Computed values

At the DFT-PBEsol level, TiCo2 in P63/mmc shows a net spin moment of 0.31 μ_B/atom.
According to DFT-PBEsol, Pb2MgS2Se in P-3m1 (+2% biaxial strain in the (0001) plane) has an atomic volume of 24.2 Å³/atom.